crystal & symmetry & functional & result \\
\hline
Sr3SiCl2 & Immm, No. 71 & r2SCAN + SOC & valence-band spin splitting 0.00 meV; valence-band linear Rashba/Dresselhaus spin-splitting coefficient 0.00 eV Å; SOC-induced conduction-band spin splitting 0.00 meV; linear spin-splitting coefficient of the conduction band 0.00 eV Å \\
MgY4Se7 & Cm, No. 8 & r2SCAN+rVV10 & conduction-band effective mass 0.60 m_0 \\